Simulation summary

Formula & Space group & System & Theory & Remark & Result \\
\hline
Pd4CaP2 & P42/mnm, #136 & - & DFT (r2SCAN) & - & lattice constant a 7.786 Å; lattice constant c 3.707 Å \\
LaAuZn2In & I-4m2 & Mg substituting for In, 1 in 5 & DFT-PBEsol & - & substitution energy 0.29 eV \\
PdRh4V5 & P4/mmm, #123 & - & WC & - & density of states within about 0.4 eV of the Fermi level 1.076 states/eV per atom \\
Be2MgTe3(010) & Cc, #9 & thickness t = 12.6 Å & r2SCAN+D3(BJ) & - & surface energy 0.54 J/m² \\
Ge5Si & P31m, #157 & substitutional P on the Si site, sublattice concentration 1/6 & r2SCAN+D3(BJ)+SOC & doubtful: it includes the strain energy of another functional's geometry & substitution energy 0.41 eV \\
Mn4VTi3 & P4/mmm, #123 & - & TM & doubtful: the average over energy may be far from the value at the Fermi level itself, and can even change the other way & density of states within about 0.4 eV of the Fermi level 1.065 states/eV per atom \\
Nb3Si5C8 & P3m1, #156 & - & HSE12 & - & density of states within about 0.4 eV of the Fermi level 0.216 states/eV per atom \\
NiFeTe & P-3m1, #164 & two-dimensional structure, 2 ML & rVV10 & - & cleavage energy 0.53 J/m² \\
Fe2LaBa3O9 & P-3m1, #164 & neutral vacancy on the Ba sublattice (12-fold site), 30 atoms/cell & DFT-PBEsol & - & density of states within about 0.4 eV of the Fermi level 0.234 states/eV per atom; spin polarisation near the Fermi level -77.73 %; net spin moment of the cell 12 μB; largest spin moment on one atom 2.142 μB \\
In2AgNi2 & P-3m1, #164 & - & DFT-PBEsol & without LO-TO splitting & highest zone-center phonon frequency 231 cm⁻¹ \\
YGeS(100) & I4/mmm, #139 & thickness t = 3.7 Å & HISS & - & work function 4.56 eV \\
AuCaSrSi3 & Fmmm, #69 & substitutional Sb on the Si site (site 1 of 2), sublattice concentration 1/12 & DFT-PBEsol & - & density of states within about 0.4 eV of the Fermi level 0.261 states/eV per atom \\